First-principles data

Li2InAlS4 (I-4) by EV93 → hole mass (harmonic mean over directions) 0.977 m_e
stannite CdAg₂GeSe₄ (#121) by r2SCAN → density 5.624 g/cm³, mean distance to the nearest neighbour 2.487 Å, lattice constant a 5.892 Å, lattice constant c 12.19 Å, mean distance from the Ge site to its 4 nearest neighbours 2.387 Å
Co-Ni compound CoNi₅ (#123) by optB88-vdW → magnetic moment 0.8 μB per atom
MgZn4Se2Te3 (R3m) by PET-OMat-S (machine-learned potential) → lowest optical phonon at the zone centre (negative if imaginary) 28.03 cm⁻¹
VSrP₂O₈ (#12) by r2SCAN (remark: without LO-TO splitting) → highest zone-center phonon 1184 cm⁻¹
Mg3Te2S (Cc), at 0.5 GPa by r2SCAN → longest distance from Te to its first shell of neighbours 2.798 Å, change in volume -1.115 %
tantalum titanium vanadium carbide (Ta₂TiVC₄) (#25) by r2SCAN → formation energy -0.2 eV per atom
BeH2 (I-42d) by optB86b-vdW → calculated smallest direct gap 5.758 eV
Sr-Ba-Cd compound Sr₂BaCd (#99) by SevenNet-0 (machine-learned potential) → formation energy -0.2 eV per atom
Al₃GaBAs₅ (#160), under biaxial strain of -0.75% in the (0001) plane by HSE06 → calculated band gap 0.9 eV
Ca₄H₆BrCl (#12), under biaxial strain of +1.5% in the (010) plane by r2SCAN → longest distance from Ca to its first shell of neighbours 2.730 Å, strain normal to the (010) plane -0.926 %
calcium copper ruthenium germanide (CaCuRuGe₂) (#119) by PBEsol → phonon-limited resistivity at 300 K 32 μΩ cm
Au₂SrSiSSe₃ (#1) by MACE-MPA-0 (machine-learned potential) → bulk modulus 21 GPa
Fr2PBr5 (I4mm) by HSE06 → volume 43 Å³ per atom
Lu-Ni-Au compound LuNi₄Au (#216) by HSE06 → lowest optical phonon at the zone centre (negative if imaginary) 108.2 cm⁻¹
ScSbO3 (R3m) by HSE06 → electron effective mass 0.58 electron masses
HgHCl (#1) by PET-OMAD-S+D3(BJ) (machine-learned potential) → shear modulus (Hill average) 6.08 GPa, Young's modulus (Hill average) 15.35 GPa, Poisson's ratio (Hill average) 0.262, longitudinal speed of sound in a polycrystal 1.720 km/s, transverse speed of sound in a polycrystal 0.977 km/s, elastic Debye temperature 118.0 K
Rb₃I₂ClF₆ (#12) by PBEsol → highest zone-centre vibration of the computed cell 448.3 cm⁻¹, energy of mixing from RbClF2 and RbIF2 in the R-3m structure 3.374 meV/atom
cesium rubidium calcium hydride (CsRbCaH₄) (#107) by PET-OMAD-S+D3(BJ) (machine-learned potential) → lowest optical phonon at the zone centre (negative if imaginary) 64.18 cm⁻¹
CuBr3 (R-3m) by GFN1-xTB (tight binding) → volume 26 Å³ per atom
ScSb3Se2Te4 (R3m) by rVV10 → volume 31 Å³ per atom
potassium iridium sulfide (KIrS₂) (#194) by PET-OMAD-S (machine-learned potential) → lowest optical phonon at the zone centre (negative if imaginary) 39.30 cm⁻¹
Cd3Sn3Se2Te4 (C2/m) by PBEsol → density of states within about 0.4 eV of the Fermi level 0.227 states/eV per atom, shear modulus (Hill average) 20.18 GPa, Young's modulus (Hill average) 53.73 GPa, Poisson's ratio (Hill average) 0.332, longitudinal speed of sound in a polycrystal 3.411 km/s, transverse speed of sound in a polycrystal 1.712 km/s
ordered Ge₀.₅Si₀.₅O₂ (#65) by PBEsol → calculated smallest direct gap 3.066 eV